DFT results

Calculations on FeO6P2 (C2/c) with r²SCAN+U yield a magnetic moment of 0.00 Bohr magnetons per atom.